{"formula": "cubic Y2O3", "sg": "Ia-3", "case": "Mg migration by the vacancy mechanism, path: the lowest for long-range travel, on Y's site, paired with a vacancy of Y, charge -4", "xc": "r²SCAN", "remark": "the pair may not be bound; not checked against measurements", "activation energy for migration [eV]": 2.39}
{"formula": "cubic titanium nitride (TiN)", "sg": "Fm-3m", "case": "vacancy-mediated osmium diffusion, on the Ti sublattice, in a pair with one Ti vacancy", "xc": "PBEsol on r2SCAN geometries", "remark": "not checked against measurements; activation energies built on it missed their lab check", "3D migration barrier [eV]": 3.77, "highest transition-state energy among the impurity hops, referenced to the ground-state impurity–vacancy complex [eV]": 3.77}
{"formula": "hexagonal niobium silicide (NbSi2)", "sg": "P6_222", "case": "vacancy-mediated molybdenum diffusion, on the Nb sublattice, in a pair with one Nb vacancy", "xc": "optB86b-vdW on r2SCAN geometries", "remark": "not checked against measurements; an upper bound; activation energies built on it missed their lab check", "activation energy for migration in the [001] direction [eV]": 4.99, "upper limit on the migration energy for diffusion in all three dimensions [eV]": 5.07, "highest transition-state energy among the impurity hops, referenced to the ground-state impurity–vacancy complex [eV]": 4.92}
{"formula": "diffusion of the pair of substitutional Cl and a vacancy on Cu sites along the Σ5 (310)[001] symmetric tilt grain boundary in θ-CuAl2", "xc": "r²SCAN", "remark": "not checked against measurements; a lower path may exist", "energy barrier to migration along [001] [eV]": 1.65}
{"formula": "HfC", "sg": "Fm-3m", "case": "Pt migration by the interstitial mechanism", "xc": "RPBE on r2SCAN geometries", "remark": "not checked against measurements", "3D migration barrier [eV]": 2.56, "formation energy of the highest transition state for Pt migration, referenced to bulk Pt [eV]": 9.22, "relative energy of the true interstitial configuration, referenced to the most stable configuration with the atom on a host site [eV]": 2.09, "interstitial migration energy E_m along a path that never takes a substitutional site [eV]": 0.47}
{"formula": "MoP", "sg": "P-6m2", "case": "Na migration by the vacancy mechanism, on Mo's site, paired with a vacancy of Mo", "xc": "PBEsol on r2SCAN geometries", "remark": "not checked against measurements; a structure wasn't relaxed in its final electronic state; activation energies built on it missed their lab check", "barrier to migration parallel to the (001) plane [eV]": 4.04, "upper limit on the migration energy for diffusion in all three dimensions [eV]": 5.64, "highest transition-state energy among the impurity hops, referenced to the ground-state impurity–vacancy complex [eV]": 0.86}
{"formula": "vacancy-mediated diffusion of substitutional Ru paired with a vacancy on the Rh sublattice along the Σ3 (112)[1-10] symmetric tilt boundary of CsCl-type RhAl", "xc": "r²SCAN", "remark": "not checked against measurements", "energy barrier to migration along [1-10] [eV]": 3.56, "energy barrier to migration along [11-1] [eV]": 4.29, "lowest activation energy for migration along the boundary minus that in the bulk [eV]": -0.69, "migration barrier in the easiest direction minus the bulk's, plus the segregation energy [eV]": -0.76}
{"formula": "cubic cobalt silicide (CoSi2)", "sg": "Fm-3m", "case": "interstitial rhodium (Rh_{i}) diffusion", "xc": "r²SCAN", "remark": "not checked against measurements", "3D migration barrier [eV]": 2.64, "formation energy of the highest transition state for Rh migration, referenced to bulk Rh [eV]": 1.84}
{"formula": "NbB2", "sg": "P6/mmm", "case": "Ga migration by the interstitial mechanism", "xc": "RPBE on r2SCAN geometries", "remark": "not checked against measurements", "3D migration barrier [eV]": 3.75, "formation energy of the highest transition state for Ga migration, referenced to bulk Ga [eV]": 11.92, "relative energy of the true interstitial configuration, referenced to the most stable configuration with the atom on a host site [eV]": 3.48, "interstitial migration energy E_m along a path that never takes a substitutional site [eV]": 0.27}
{"formula": "trigonal vanadium nitride (V2N)", "sg": "P-31m", "case": "interstitial tantalum (Ta_{i}) diffusion", "xc": "RPBE on r2SCAN geometries", "remark": "not checked against measurements; a lower path may be missing", "barrier to migration parallel to the (001) plane [eV]": 1.63, "upper limit on the migration energy for diffusion in all three dimensions [eV]": 2.57, "formation energy of the highest transition state for Ta migration, referenced to bulk Ta [eV]": 7.17, "interstitial migration energy E_m along a path that never takes a substitutional site [eV]": 2.30}
{"formula": "NiSi2", "sg": "Fm-3m", "case": "Co migration by the vacancy mechanism, starting from Co on Si's site and a vacancy of Si, whose lowest pair has Co moved to Ni's site", "xc": "optB86b-vdW on r2SCAN geometries", "remark": "not checked against measurements; an upper bound; activation energies built on it missed their lab check", "3D migration barrier [eV]": 2.09, "highest transition-state energy among the impurity hops, referenced to the ground-state impurity–vacancy complex [eV]": 1.36}
{"formula": "cubic nickel silicide (Ni3Si)", "sg": "Pm-3m", "case": "interstitial molybdenum (Mo_{i}) diffusion", "xc": "PBEsol on r2SCAN geometries", "remark": "not checked against measurements", "3D migration barrier [eV]": 1.59, "formation energy of the highest transition state for Mo migration, referenced to bulk Mo [eV]": 6.49}